Computed values

## low-density a-InGaZnO4 (ρ = 5.53 g/cm³), O atom (bonded to 2 In and 1 Zn at 1.86 to 2.12 Å), quenched, defect-free, sample ID 3
HSE06 on r2SCAN geometries results
remark: such values missed their lab check; a learned potential made the glass
C_Q(¹⁷O): 4.37 MHz